DFT results

GGA-PBE predicts that S-site As (As_S) (3-fold site) in a sheet of Bi4S3Te3 (sublattice concentration 1/6) has a lattice constant a of 4.230 Å, a lattice constant b of 7.378 Å, a height between the outermost atoms of 7.383 Å, a mean distance from the doped site to its 3 nearest neighbours of 2.844 Å and a change in area per atom of -0.011 %.

GGA-PBE gives the (1 0 0) surface plane of CoSbO4 [I-4m2, tetragonal] (slab thickness = 5.9 Å) a surface energy of 0.9 J/m2.